Computed values

Crystal & Symmetry & Case & Method & Surface energy per unit area [J/m^2] \\
\hline
C7H6NNaO3S2 & P212121 & (001) surface, ending in H over CH & r2SCAN+rVV10 & 0.10 \\
InTe & P6$_{3}$/mmc, #194 & (0001) facet, terminated by Te over In & r2SCAN+rVV10 & 0.12 \\